Computed values

According to DFT-r2SCAN, CrIrPt2 in P4/mmm has an atomic volume of 14 A^3/atom.

At the DFT-r2SCAN level, NdMn2Ge2 in I4/mmm shows an atomic volume of 19 A^3/atom.

According to r²SCAN+rVV10, In2TeS5 in P-3m1 has an atomic volume of 28 A^3/atom.

At the optB86b-vdW level, Ba5Sb2Te4 in R-3m shows an atomic volume of 41 A^3/atom.